tetragonal beryllium diphosphide (space group No. 92), p-type carriers
functional: HSE06 + spin-orbit coupling
highest power factor normalised by the relaxation time at 300 K: 9.9 ×10¹⁰ W/(m K² s)
highest power factor normalised by the relaxation time at 600 K: 25 ×10¹⁰ W/(m K² s)
highest power factor normalised by the relaxation time at 900 K: 42 ×10¹⁰ W/(m K² s)

monoclinic terbium oxyhydroxide (space group No. 11), electron carriers
functional: r²SCAN + spin-orbit coupling
maximum PF/τ at 300 K with a Seebeck coefficient of at least 100 μV/K in magnitude: 2.8 ×10¹⁰ W/(m K² s)
maximum PF/τ at 600 K with a Seebeck coefficient of at least 100 μV/K in magnitude: 7.8 ×10¹⁰ W/(m K² s)

tetragonal Cu$_{2}$GaBSe$_{4}$ (space group No. 82), p-type carriers
functional: r²SCAN + spin-orbit coupling
highest power factor normalised by the relaxation time at 300 K: 14 ×10¹⁰ W/(m K² s)
highest power factor normalised by the relaxation time at 600 K: 41 ×10¹⁰ W/(m K² s)
highest power factor normalised by the relaxation time at 900 K: 60 ×10¹⁰ W/(m K² s)

tetragonal BeCdGe$_{2}$As$_{4}$ (space group No. 82), p-type carriers
functional: r²SCAN + spin-orbit coupling
remark: The undoped crystal's own electrons and holes change the coefficient by 10 μV/K or more up to 10¹⁸ per cm³ at 600 K and up to 10¹⁹ at 900 K, and the second set's often at heavier doping and lower temperature too. Those values hang on the gap, and on giving electrons and holes the same relaxation time. r2SCAN usually makes a gap too narrow. HSE06 gives these bands a gap of 0.91 eV
highest power factor normalised by the relaxation time at 300 K: 9.0 ×10¹⁰ W/(m K² s)
highest power factor normalised by the relaxation time at 600 K: 33 ×10¹⁰ W/(m K² s)
highest power factor normalised by the relaxation time at 900 K: 63 ×10¹⁰ W/(m K² s)

brookite titania, electron carriers
functional: r²SCAN + spin-orbit coupling
highest power factor normalised by the relaxation time at 300 K: 8.1 ×10¹⁰ W/(m K² s)
highest power factor normalised by the relaxation time at 600 K: 18 ×10¹⁰ W/(m K² s)
highest power factor normalised by the relaxation time at 900 K: 24 ×10¹⁰ W/(m K² s)

rhombohedral MgSc$_{2}$SnO$_{6}$ (space group No. 146), p-type carriers
functional: r²SCAN + spin-orbit coupling
highest power factor normalised by the relaxation time at 300 K: 29 ×10¹⁰ W/(m K² s)
highest power factor normalised by the relaxation time at 600 K: 29 ×10¹⁰ W/(m K² s)
highest power factor normalised by the relaxation time at 900 K: 26 ×10¹⁰ W/(m K² s)

orthorhombic Hg$_{4}$TeS$_{3}$ (space group No. 31), p-type carriers
functional: r²SCAN + spin-orbit coupling
remark: The undoped crystal's own electrons and holes change the coefficient by 10 μV/K or more up to 10¹⁹ per cm³ at 300 K, up to 10²⁰ at 600 K and up to 10²⁰ at 900 K, and the second set's often at heavier doping and lower temperature too. Those values, of which some even have their sign reversed, hang on the gap, and on giving electrons and holes the same relaxation time. r2SCAN usually makes a gap too narrow
highest power factor normalised by the relaxation time at 300 K: 6.5 ×10¹⁰ W/(m K² s)
highest power factor normalised by the relaxation time at 600 K: 20 ×10¹⁰ W/(m K² s)
highest power factor normalised by the relaxation time at 900 K: 32 ×10¹⁰ W/(m K² s)

BaAg2SnTeS3 (space group P1), electrons
functional: HSE06 + spin-orbit coupling
highest power factor normalised by the relaxation time at 300 K: 8.8 ×10¹⁰ W/(m K² s)
highest power factor normalised by the relaxation time at 600 K: 21 ×10¹⁰ W/(m K² s)
highest power factor normalised by the relaxation time at 900 K: 28 ×10¹⁰ W/(m K² s)

Zr3TiS8 (space group R-3m), holes
functional: r²SCAN + spin-orbit coupling
remark: The undoped crystal's own electrons and holes change the coefficient by 10 μV/K or more up to 10¹⁸ per cm³ at 600 K and up to 10¹⁹ at 900 K, and the second set's often at heavier doping and lower temperature too. Those values hang on the gap, and on giving electrons and holes the same relaxation time. r2SCAN usually makes a gap too narrow. HSE06 gives these bands a gap of 1.28 eV
highest power factor normalised by the relaxation time at 300 K: 17 ×10¹⁰ W/(m K² s)
highest power factor normalised by the relaxation time at 600 K: 41 ×10¹⁰ W/(m K² s)
highest power factor normalised by the relaxation time at 900 K: 68 ×10¹⁰ W/(m K² s)

orthorhombic Na$_{2}$Mg$_{2}$RuH$_{8}$ (space group No. 55), p-type carriers
functional: r²SCAN + spin-orbit coupling
remark: The holes are so heavy that they may hop rather than move in bands, which the calculation assumes
highest power factor normalised by the relaxation time at 300 K: 6.2 ×10¹⁰ W/(m K² s)
highest power factor normalised by the relaxation time at 600 K: 7.3 ×10¹⁰ W/(m K² s)
highest power factor normalised by the relaxation time at 900 K: 7.5 ×10¹⁰ W/(m K² s)

triclinic SrCaYBiO$_{6}$ (space group No. 2), electron carriers
functional: r²SCAN + spin-orbit coupling
maximum PF/τ at 300 K with a Seebeck coefficient of at least 100 μV/K in magnitude: 7.5 ×10¹⁰ W/(m K² s)

triclinic Ag$_{2}$CdZn$_{3}$Ga$_{2}$S$_{8}$ (space group No. 1), electron carriers
functional: HSE06 + spin-orbit coupling
highest power factor normalised by the relaxation time at 300 K: 1.8 ×10¹⁰ W/(m K² s)
highest power factor normalised by the relaxation time at 600 K: 4.9 ×10¹⁰ W/(m K² s)
highest power factor normalised by the relaxation time at 900 K: 8.8 ×10¹⁰ W/(m K² s)

benitoite-type BaSi$_{4}$O$_{9}$, electron carriers
functional: r²SCAN + spin-orbit coupling
maximum PF/τ at 600 K with a Seebeck coefficient of at least 100 μV/K in magnitude: 9.3 ×10¹⁰ W/(m K² s)
maximum PF/τ at 900 K with a Seebeck coefficient of at least 100 μV/K in magnitude: 20 ×10¹⁰ W/(m K² s)

tetragonal lanthanum arsenate (space group No. 88), electron carriers
functional: HSE06 + spin-orbit coupling
highest power factor normalised by the relaxation time at 300 K: 28 ×10¹⁰ W/(m K² s)
highest power factor normalised by the relaxation time at 600 K: 59 ×10¹⁰ W/(m K² s)
highest power factor normalised by the relaxation time at 900 K: 73 ×10¹⁰ W/(m K² s)

monoclinic Ta$_{2}$NiSe$_{7}$ (space group No. 12), electron carriers
functional: HSE06 + spin-orbit coupling
highest power factor normalised by the relaxation time at 300 K: 2.3 ×10¹⁰ W/(m K² s)
highest power factor normalised by the relaxation time at 600 K: 5.4 ×10¹⁰ W/(m K² s)
highest power factor normalised by the relaxation time at 900 K: 7.1 ×10¹⁰ W/(m K² s)

CaH2P2O7 (space group C2/c), holes
functional: HSE06 + spin-orbit coupling
remark: The holes are so heavy that they may hop rather than move in bands, which the calculation assumes
highest power factor normalised by the relaxation time at 300 K: 14 ×10¹⁰ W/(m K² s)
highest power factor normalised by the relaxation time at 600 K: 18 ×10¹⁰ W/(m K² s)
highest power factor normalised by the relaxation time at 900 K: 17 ×10¹⁰ W/(m K² s)

C6H12Cl2GeSe2 (space group Cmc21), electrons
functional: HSE06 + spin-orbit coupling
highest power factor normalised by the relaxation time at 300 K: 12 ×10¹⁰ W/(m K² s)
highest power factor normalised by the relaxation time at 600 K: 24 ×10¹⁰ W/(m K² s)
highest power factor normalised by the relaxation time at 900 K: 31 ×10¹⁰ W/(m K² s)

YScN2 (space group R-3m), holes
functional: HSE06 + spin-orbit coupling
highest power factor normalised by the relaxation time at 300 K: 9.9 ×10¹⁰ W/(m K² s)
highest power factor normalised by the relaxation time at 600 K: 29 ×10¹⁰ W/(m K² s)
highest power factor normalised by the relaxation time at 900 K: 56 ×10¹⁰ W/(m K² s)

Ba4AgAuO6 (space group Cmcm), electrons
functional: r²SCAN + spin-orbit coupling
highest power factor normalised by the relaxation time at 300 K: 10 ×10¹⁰ W/(m K² s)
highest power factor normalised by the relaxation time at 600 K: 14 ×10¹⁰ W/(m K² s)
highest power factor normalised by the relaxation time at 900 K: 13 ×10¹⁰ W/(m K² s)

orthorhombic BaLaAgTe$_{2}$Se (space group No. 63), p-type carriers
functional: r²SCAN + spin-orbit coupling
highest power factor normalised by the relaxation time at 300 K: 6.4 ×10¹⁰ W/(m K² s)
highest power factor normalised by the relaxation time at 600 K: 16 ×10¹⁰ W/(m K² s)
highest power factor normalised by the relaxation time at 900 K: 26 ×10¹⁰ W/(m K² s)

Ag2CdGeTeSe3 (space group Cm), holes
functional: HSE06 + spin-orbit coupling
highest power factor normalised by the relaxation time at 300 K: 11 ×10¹⁰ W/(m K² s)
highest power factor normalised by the relaxation time at 600 K: 30 ×10¹⁰ W/(m K² s)
highest power factor normalised by the relaxation time at 900 K: 47 ×10¹⁰ W/(m K² s)

KBa4Sb3O (space group I4/mcm), holes
functional: HSE06 + spin-orbit coupling
highest power factor normalised by the relaxation time at 300 K: 10 ×10¹⁰ W/(m K² s)
highest power factor normalised by the relaxation time at 600 K: 13 ×10¹⁰ W/(m K² s)
highest power factor normalised by the relaxation time at 900 K: 13 ×10¹⁰ W/(m K² s)

6R-PbI2 (space group R-3m), holes
functional: HSE06 + spin-orbit coupling
highest power factor normalised by the relaxation time at 300 K: 24 ×10¹⁰ W/(m K² s)
highest power factor normalised by the relaxation time at 600 K: 50 ×10¹⁰ W/(m K² s)
highest power factor normalised by the relaxation time at 900 K: 66 ×10¹⁰ W/(m K² s)

orthorhombic SrGa$_{2}$B$_{2}$O$_{7}$ (space group No. 63), electron carriers
functional: HSE06 + spin-orbit coupling
highest power factor normalised by the relaxation time at 300 K: 2.7 ×10¹⁰ W/(m K² s)
highest power factor normalised by the relaxation time at 600 K: 7.6 ×10¹⁰ W/(m K² s)
highest power factor normalised by the relaxation time at 900 K: 14 ×10¹⁰ W/(m K² s)